Computed values

| Compound | Space group | Method | Remark | Energy relative to the composition-weighted average of As2S2Te and As2S2Se in their I41md forms [meV/atom] |
|---|---|---|---|---|
| As4S4TeSe | Imm2 | LDA | doubtful: it includes the strain energy of another functional's geometry | 3.628 |